Crystal  Space group  System  Theory  Result
C3H3BrN2O3  P2_1/m, No. 11  +1% isotropic strain within the (001) plane  rVV10  elastic strain energy 0.156 meV/atom; direction-averaged in-plane stress σ_ip (positive for tension) 0.193 GPa
Ti3Sn  Pm-3m, No. 221  +2.4% isotropic strain within the (110) plane  rev-vdW-DF2  D(E) averaged from about 0.2 eV below to about 0.2 eV above E_F 1.555 states/eV per atom; Fermi velocity averaged over the Fermi surface 1.777 10⁵ m/s; elastic strain energy 13.30 meV/atom; direction-averaged in-plane stress σ_ip (positive for tension) 5.186 GPa
Y2In4O9  Cm, No. 8  +1% isotropic strain within the (001) plane  DFT-HSE06  calculated min. direct gap 3.064 eV
Sc6TeO12  R-3  at 8 GPa  TM  strong optical absorption onset E_onset at 10 μm⁻¹ 4.965 eV; optical reflectance for 589 nm light 14.24 %; real refractive index (589 nm) 2.212; k (589 nm) 0.000; real refractive index (193 nm) 2.820; k (193 nm) 1.138